crystal; system; functional; calculated gap between filled and empty levels [eV]
indium monoarsenide; Cl on the As site, 1 of 16 replaced; TM; 0.000